Simulation summary

We ran HSE06@PBE on the (11-20) surface of InGaP2 (P3m1) (4.0 Å film) and found that its electron affinity χ is 3.53 eV.

We ran HSE06@PBE on the (010) monoclinic AlB3N2P2 surface (No. 8) (film 7.6 angstroms in thickness) and found that its electron affinity χ is 3.65 eV.

When the (010) surface of wolframite-type ScTaO4 (P2/c) (17.0 Å film) is calculated with WC, the electron affinity χ is 2.79 eV.

When the (11-20) trigonal CdZnS2 surface (No. 156) (film 8.0 angstroms in thickness) is calculated with HSE06@PBE, the electron affinity χ is 3.81 eV.

When the (100) tetragonal scandium(III) phosphate surface (No. 82) (film 11.4 angstroms in thickness) is calculated with DFT (PBE), the electron affinity χ is 3.82 eV.

When the (010) monoclinic Al6As5P surface (No. 8) (film 6.0 angstroms in thickness) is calculated with PBE+D3, the electron affinity χ is 5.04 eV.

When the (110) rock salt magnesium monosulfide surface (film 5.5 angstroms in thickness) is calculated with PBE+D3(BJ), the electron affinity χ is 4.24 eV.

We ran DFT (PBE) on a sheet of NiTiCl6 (R3) (1 layer) and found that its electron affinity χ is 5.58 eV.

We ran r2SCAN+D3(BJ)-ATM on the (010) surface of SrCaZn4P4 (C2/m) (8.0 Å film) and found that its electron affinity χ is 2.57 eV.

When the (11-20) trigonal Na2PtC2 surface (No. 164) (film 9.1 angstroms in thickness) is calculated with DFT (PBE), the electron affinity χ is 3.27 eV.

We ran PW91 on the (110) tetragonal CdZnTe2 surface (No. 122) (film 4.5 angstroms in thickness) and found that its electron affinity χ is 3.24 eV.

When a sheet of orthorhombic PdS2 (Pbca) (1 layer) is calculated with DFT (LDA), the electron affinity χ is 4.68 eV.